DFT (r2SCAN) gives an O atom (bonded to 2 In and 1 Ga at 1.81 to 2.14 Å) in amorphous In-Ga oxide (In:Ga = 3:1) (defect-free, quenched sample 7) (remark: such values missed their lab check; a learned potential made the glass) a ¹⁷O quadrupole coupling constant (C_Q) of 4.53 MHz and a ηQ of 0.56. HSE06 on r2SCAN geometries predicts that an O atom (bonded to 2 In and 2 Zn at 2.02 to 2.22 Å) in amorphous ternary oxide containing indium and zinc in a mole ratio of 2 to 1 (defect-free, melt-quenched sample 7) (remark: such values missed their lab check; a learned potential made the glass) has a ¹⁷O quadrupole coupling constant (C_Q) of 2.67 MHz. DFT (r2SCAN) gives an O atom (bonded to 1 In and 3 Ga; to 3 Ga without the defect; 3.55 Å from the defect) at an O vacancy (charge 0; the missing O was bonded to 1 In and 2 Ga; nearest metals Ga at 1.7 Å, In at 1.8 Å, Ga at 2.4 Å, Ga at 3.4 Å and Ga at 3.4 Å) in amorphous In-Ga oxide (In:Ga = 1:2) (remark: such values missed their lab check; a learned potential made the glass; it may ionize in a larger cell) a ¹⁷O quadrupole coupling constant (C_Q) of 2.19 MHz and a ηQ of 0.18. HSE06 on r2SCAN geometries predicts that an O atom (neighbours Ga at 1.85 Å (which has 4 O), Ga at 1.85 Å (5 O), Ga at 2.06 Å (4 O); 2.12 Å from the defect) at an O vacancy holding two H (charge 0; as two H on metals; the missing O was bonded to 3 Ga; nearest metals Ga at 1.6 Å, Ga at 2.0 Å, Ga at 2.1 Å, Ga at 3.0 Å and Ga at 3.6 Å) in amorphous Ga2O3 (remark: such values missed their lab check; a learned potential made the glass) has a ¹⁷O quadrupole coupling constant (C_Q) of 4.70 MHz and a ηQ of 0.42. DFT (r2SCAN) gives an O atom (bonded to 2 In, 1 Ga and 1 Zn at 1.88 to 2.25 Å) in InGaZnO4 (amorphous, quench rate = 3 K/ps) (defect-free, melt-quenched sample 6) (remark: such values missed their lab check; a learned potential made the glass) a ¹⁷O quadrupole coupling constant (C_Q) of -2.45 MHz and a ηQ of 0.80. DFT (r2SCAN) gives an O atom (bonded to 4 In at 2.15 to 2.25 Å) in amorphous oxide with a metal composition of In:Ga:Zn = 4:1:1 (defect-free, melt-quenched sample 7) (remark: such values missed their lab check; a learned potential made the glass) a ¹⁷O quadrupole coupling constant (C_Q) of 2.65 MHz and a ηQ of 0.67. HSE06 on r2SCAN geometries predicts that an O atom (bonded to 2 In and 1 Ga; 3.84 Å from the defect) at interstitial H (charge -1; as H on metal; nearest metals In at 1.8 Å, Ga at 2.5 Å, Ga at 2.7 Å, Ga at 2.9 Å and Ga at 3.0 Å) in amorphous ternary oxide containing indium and gallium in a mole ratio of 1 to 5 (remark: such values missed their lab check; a learned potential made the glass; usually not the lowest form at this charge) has a ¹⁷O quadrupole coupling constant (C_Q) of 5.46 MHz. HSE06 on r2SCAN geometries predicts that an O atom (bonded to 2 In and 1 Ga; 3.75 Å from the defect) at interstitial H (charge +1; as a hydroxyl; nearest metals In at 2.7 Å, In at 2.7 Å, In at 2.8 Å, Ga at 3.0 Å and Ga at 3.4 Å) in amorphous ternary oxide containing indium and gallium in a mole ratio of 1 to 1 (remark: such values missed their lab check; a learned potential made the glass) has a ¹⁷O quadrupole coupling constant (C_Q) of 6.80 MHz.